compound  space group  case  method  mean nearest-neighbour distance [Å]  shortest Pt–neighbor distance in the first coordination shell [Å]  longest Pt–X distance (X = first-shell neighbor) [Å]
hexagonal Sn2In3PtSr3  P-62m  under uniaxial strain of +1% in the [0001] direction, other dimensions fixed  r2SCAN  3.067  2.986  3.155